Compound	Space group	System	Functional	Result
LiSc2BiO6	R3	neutral missing Bi atom (V_Bi), 40-atom cell	DFT (PBEsol)	calculated gap between filled and empty levels 0.113 eV
Ba3Al2Sn3	P2_1/m	-	hybrid DFT (HSE06)	calculated gap between filled and empty levels 0.000 eV
ordered NbAs0.25P0.75	Pmm2	Ti substituting for Nb (Ti_Nb) (site 1 of 6), 1 in 16	BEEF-vdW	calculated gap between filled and empty levels 0.000 eV
BaV3O8	P21/m	-	HSE12	calculated gap between filled and empty levels 3.537 eV; largest spin moment on one atom 0.780 μB
SrVP2O8	C2/m	N substituting for O (N_O) (site 2 of 3), 1 in 24	hybrid DFT (HSE06)	calculated gap between filled and empty levels 1.231 eV; net spin moment of the cell 2 μB; largest spin moment on one atom 0.989 μB
y-YDS	-	Ge substituting for O (Ge_O) (site 3 of 5), 1 in 28	DSH	calculated gap between filled and empty levels 3.322 eV
InGa5PSb5	P3m1	neutral missing Ga atom (V_Ga) (site 5 of 5), 36-atom cell	DFT (PBEsol)	calculated gap between filled and empty levels 0.000 eV
GaAl6As6Sb	R3m	neutral missing As atom (V_As) (site 1 of 6), 42-atom cell	PBEsol+D3	calculated gap between filled and empty levels 0.000 eV